Computed values

At the DFT-PBEsol level, V on Ta's site at the ⟨100⟩ edge dislocation in Ta [Im-3m] (Burgers vector ⟨100⟩, line along ⟨011⟩, glide plane (011), one defect per 9.3 Å of line) shows a distance from V to its nearest atom (in the bulk) of 2.79 Å and a Löwdin charge of V (in the bulk) of 0.36 e.